| Crystal | Theory | Remark | Result |
|---|---|---|---|
| largely disordered Al3Ca on an amorphous hafnium oxide substrate | r²SCAN | a learned potential made the glass | work function of the parted electrode 3.087 eV; unrelaxed work of separation 2.300 J/m² |
| CdCo on an amorphous zirconia substrate | r²SCAN | a learned potential made the glass; this method failed a lab check: effective work function on HfO₂ | effective work function 3.877 eV |